At the DFT (PBEsol) level, Sc3SeS2 in No. 194 shows a crystal density of 4.31 g/cc, an energy relative to competing phases of 31 meV per atom and a DOS(EF) of 0.64 per eV per atom. According to DFT (r2SCAN), Hf2NbC3 in No. 164 has a crystal density of 11.17 g/cc, an energy relative to competing phases of 0 meV per atom, a cohesive energy Ec of 7.95 eV atom⁻¹ and a DOS(EF) of 0.25 per eV per atom.